Simulation summary

According to SevenNet-0 (machine-learned potential), TaRhCoPt in Pmmm ([001] axis strained uniaxially by -0.5%) has an energy difference ΔE with respect to the unstrained lattice of 0.213 meV atom⁻¹ and a longitudinal stress in uniaxial tension (+) or compression (−) of -0.955 GPa.
At the HSE06 level, a two-dimensional (2D) nanosheet of TiSn$_{3}$Se$_{8}$ (uniaxial strain of +0.75% in the sheet plane, transverse to the shortest primitive vector) shows an ionization energy of 6.25 eV.